First-principles data

SevenNet-0 (machine-learned potential) gives EuPbS2 (R-3m) an enthalpy of formation of -1.3 eV/atom.

DFT (PBEsol) predicts that tin germanide (SnGe) (P6$_3$mc) has an enthalpy of formation of 0.0 eV/atom.

PBEsol+D3(BJ) predicts that magnesium zinc indium oxide (MgZnIn$_4$O$_8$) (F$\bar{4}$3m) (remark: doubtful: it includes the strain energy of another functional's geometry) has an enthalpy of formation of -1.8 eV/atom.

PET-OMAD-S (machine-learned potential) predicts that yttrium thallium phosphide (Y$_2$TlP$_3$) (P$\bar{6}$m2) has an enthalpy of formation of -0.8 eV/atom.